Simulation summary

According to r2SCAN, monoclinic AgCuO₂ in C2/m, #12 has a plasma frequency of 0.71 eV, a r.m.s. Fermi speed of 1.37 ×10⁵ m/s, a bulk resistivity × electron mean free path of 148 ×10⁻¹⁶ Ω m², a minimum plasma energy ħω_p of 0.44 eV, a ħω_p (max) of 0.90 eV and a best-axis ρλ of 96.6 ×10⁻¹⁶ Ω m². At the r2SCAN level, Ba2Rh2In3 in C2/m shows a plasma frequency of 2.83 eV, a r.m.s. Fermi speed of 4.43 ×10⁵ m/s, a bulk resistivity × electron mean free path of 29.5 ×10⁻¹⁶ Ω m², a minimum plasma energy ħω_p of 2.26 eV, a ħω_p (max) of 3.43 eV and a best-axis ρλ of 21.5 ×10⁻¹⁶ Ω m². At the r2SCAN level, orthorhombic Cu₂NiS₄ in Imma, #74 shows a plasma frequency of 3.06 eV, a r.m.s. Fermi speed of 3.11 ×10⁵ m/s, a bulk resistivity × electron mean free path of 17.6 ×10⁻¹⁶ Ω m², a minimum plasma energy ħω_p of 2.56 eV, a ħω_p (max) of 3.30 eV and a best-axis ρλ of 15.5 ×10⁻¹⁶ Ω m². At the r2SCAN level, monoclinic Au₂Cu₄Pd₃ in C2/m, #12 shows a plasma frequency of 5.81 eV, a r.m.s. Fermi speed of 8.38 ×10⁵ m/s, a bulk resistivity × electron mean free path of 12.6 ×10⁻¹⁶ Ω m², a minimum plasma energy ħω_p of 5.02 eV, a ħω_p (max) of 6.48 eV and a best-axis ρλ of 10.6 ×10⁻¹⁶ Ω m². At the r2SCAN level, tetragonal Cu₄Y₅Zr in P4/mmm, #123 shows a plasma frequency of 3.40 eV, a r.m.s. Fermi speed of 4.03 ×10⁵ m/s, a bulk resistivity × electron mean free path of 17.9 ×10⁻¹⁶ Ω m², a minimum plasma energy ħω_p of 2.65 eV, a ħω_p (max) of 3.72 eV and a best-axis ρλ of 15.1 ×10⁻¹⁶ Ω m². According to r2SCAN, ScTaRu2 in P4/mmm has a plasma frequency of 3.66 eV, a r.m.s. Fermi speed of 6.70 ×10⁵ m/s, a bulk resistivity × electron mean free path of 25.4 ×10⁻¹⁶ Ω m², a minimum plasma energy ħω_p of 3.30 eV, a ħω_p (max) of 3.84 eV and a best-axis ρλ of 23.6 ×10⁻¹⁶ Ω m². According to r2SCAN, Fe2RhPt2 in C2/m has a plasma frequency of 4.76 eV, a r.m.s. Fermi speed of 4.59 ×10⁵ m/s, a bulk resistivity × electron mean free path of 12.7 ×10⁻¹⁶ Ω m², a minimum plasma energy ħω_p of 4.57 eV, a ħω_p (max) of 5.04 eV and a best-axis ρλ of 11.7 ×10⁻¹⁶ Ω m². According to r2SCAN, orthorhombic GaSn₃V₁₂ in Pmmm, #47 has a plasma frequency of 1.37 eV, a r.m.s. Fermi speed of 1.23 ×10⁵ m/s, a bulk resistivity × electron mean free path of 35.1 ×10⁻¹⁶ Ω m², a minimum plasma energy ħω_p of 1.32 eV, a ħω_p (max) of 1.45 eV and a best-axis ρλ of 33.8 ×10⁻¹⁶ Ω m².